{"formula": "F on O's site in amorphous In-Ga-Zn oxide (In:Ga:Zn = 2:1:1)", "case": "at an O site originally bonded to Zn at 1.94 Å, In at 2.12 Å, In at 2.14 Å, In at 2.19 Å, Fermi level at the conduction band minimum, against ½F2 and ½O2", "xc": "HSE06", "remark": "a learned potential made the glass; not checked against measurements; one site in one model", "formation energy of the defect in the +1 charge state [eV]": -0.65}
{"formula": "SiH₂ on the Co/Si-terminated (100) surface of CoSi", "xc": "r²SCAN+rVV10//rev-vdW-DF2", "remark": "the same calculation in rev-vdW-DF2 missed its lab check; the slab's lower magnetic state isn't used", "reaction energy of formation from gaseous SiH₄ and gaseous H₂ [eV]": -1.18}
{"formula": "Pt(cod) adsorbed on Si-terminated PtSi(011) (axes b < a < c)", "case": "cod: 1,5-cyclooctadiene", "xc": "optB88-vdW//rev-vdW-DF2", "remark": "the same calculation in rev-vdW-DF2 missed its lab check", "ΔEf (vs. Pt(s), CH₄(g), H₂(g)) [eV]": 6.21}
{"formula": "single F-for-O substitution in an amorphous oxide with cation composition In:Ga:Zn = 1:2:1", "case": "at an O site originally bonded to Ga at 1.83 Å, Zn at 1.91 Å, Ga at 1.97 Å, Fermi level at the conduction band minimum, against ½F2 and ½O2", "xc": "HSE06", "remark": "a learned potential made the glass; not checked against measurements; one site in one model; may include the glass's own relaxation", "formation energy of the defect in the +1 charge state [eV]": -0.47}
{"formula": "adsorbed AlCp(N(CH₃)₂)2 on the Al–Ir-terminated (110) surface of IrAl", "xc": "rev-vdW-DF2", "remark": "this method missed its lab check", "formation energy E_f with respect to Al(N(CH₃)₂)2Cp(g) [eV]": -3.62, "formation energy w.r.t. Al(s) + CH₄(g) + NH₃(g) + H₂(g) [eV]": 5.60}
{"formula": "extra carbon atom in an interstitial position near the SiO₂/SiC(112̄0) boundary (4H polytype)", "case": "0.9 Å into the 4H-SiC from interface 1, bonded to 1 C + 2 Si at charge +2, bonded to 1 C + 3 Si at charge -2, Fermi level at the VBM of 4H-SiC, against graphite", "xc": "HSE06", "remark": "one site in one model; a lower state of another sort isn't counted; not checked against measurements", "formation energy, charge state -1 [eV]": 6.78}
{"formula": "Ru(PF2) adsorbed on Ru(0001)", "xc": "rev-vdW-DF2", "remark": "this method missed its lab check", "formation energy w.r.t. Ru(s) + HF(g) + PH₃(g) + H₂(g) [eV]": -1.40}
{"formula": "Nb(CH₂) on the Si-terminated (101̄2) surface of NbSi₂", "xc": "optB88-vdW//rev-vdW-DF2", "remark": "the same calculation in rev-vdW-DF2 missed its lab check", "ΔEf (vs. Nb(s), CH₄(g), H₂(g)) [eV]": 0.79}
{"formula": "SiH2SiH2 adsorbed on Si-terminated ZrSi2(021) (axes c < a < b)", "xc": "rev-vdW-DF2", "remark": "this method missed its lab check", "reaction energy of formation from gaseous SiH₄ and gaseous H₂ [eV]": -1.99}
{"formula": "holes self-trapped as a peroxide in the +2 charge state in amorphous indium zinc oxide (In:Zn atomic ratio 1:1)", "case": "on atoms within a few Å of an O site at the top of the valence band, originally bonded to Zn at 2.00 Å, In at 2.09 Å, Zn at 2.09 Å, In at 2.17 Å, Fermi level at the conduction band minimum, against the perfect film", "xc": "HISS", "remark": "a learned potential made the glass; not checked against measurements, and a related check on crystals missed; one site in one model", "formation energy of the defect in the +2 charge state [eV]": 2.59}
{"formula": "SiH₃SiHSiH₃ adsorbed on the Si-terminated (111) face of C54-type TiSi₂ after preadsorption of 10.3 Cl atoms per nm²", "case": "periodic surface cell of 1.36 square nanometres", "xc": "optB88-vdW//rev-vdW-DF2", "remark": "the same calculation in rev-vdW-DF2 missed its lab check on clean surfaces; the surface itself rearranges; the layer rearranges into a higher form than its reference, and a lower one may exist; an adsorbed state may be short-lived; the layer has a lower arrangement that the search missed; may include a further rebuilding of the surface", "reaction energy of formation from gaseous SiH₄ and gaseous H₂ [eV]": 0.07, "adsorption energy penalty vs. the clean surface (positive = weaker binding) [eV]": 0.76}
{"formula": "SiF₂I/NiSi(010) (Ni/Si-terminated, axis convention b < a < c)", "xc": "optB88-vdW//rev-vdW-DF2", "remark": "the same calculation in rev-vdW-DF2 missed its lab check", "E_f (vs. HF(g), SiH₄(g), HI(g), H₂(g)) [eV]": -4.41}